| Compound | Symmetry | Case | Theory | Remark | Result |
|---|---|---|---|---|---|
| zinc-blende AlP | F-43m | interstitial Mo, with the pure elements as reservoirs | r²SCAN with HSE06 band edges | a lower state may be missing; not checked against measurements | ΔHf (EF = E_VBM + Eg/2) 2.69 eV; most stable charge state with the Fermi level at midgap 1 e |
| orthorhombic ordered Hf0.5Zr0.5O2 | Cmmm, no. 65 | Mg dopant on a Zr site, with the pure elements as reservoirs | r²SCAN with HSE06 band edges | not checked against measurements | ΔHf (EF = E_VBM + Eg/2) 3.97 eV; most stable charge state with the Fermi level at midgap -2 e |
| 3R-MoS2 | R3m | La on Mo's site, with the pure elements as reservoirs | r²SCAN+rVV10 with HSE06 band edges | not checked against measurements | ΔHf (EF = E_VBM + Eg/2) 2.11 eV; most stable charge state with the Fermi level at midgap -1 e |
| tetragonal perovskite BaTiO3 | - | P dopant on a Ti site, with the pure elements as reservoirs | hybrid DFT (HSE06) | the perfect host is probably unstable at 0 K; a hybrid suits this metal reservoir poorly; not checked against measurements | ΔHf (EF = E_VBM + Eg/2) 2.45 eV; most stable charge state with the Fermi level at midgap 1 e; defect formation energy at the valence band maximum (q = +1) 0.76 eV |
| ZnInGaO4 | R3m | interstitial H, with the pure elements as reservoirs | rev-vdW-DF2 with HSE06 band edges | a lower state may be missing; not checked against measurements | ΔHf (EF = E_VBM + Eg/2) -0.73 eV; most stable charge state with the Fermi level at midgap 1 e |
| Si-I | - | P on a lattice site, with the pure elements as reservoirs | r²SCAN with HSE06 band edges | not checked against measurements | ΔHf (EF = E_VBM + Eg/2) -0.10 eV; most stable charge state with the Fermi level at midgap 1 e |
| c-BN | - | C dopant on a B site, with the pure elements as reservoirs | r²SCAN with HSE06 band edges | not checked against measurements | ΔHf (EF = E_VBM + Eg/2) 4.51 eV; most stable charge state with the Fermi level at midgap 1 e |
| zincblende AlAs | - | Bi dopant on an Al site, with the pure elements as reservoirs | r²SCAN with HSE06 band edges | not checked against measurements | ΔHf (EF = E_VBM + Eg/2) 2.73 eV; most stable charge state with the Fermi level at midgap 1 e |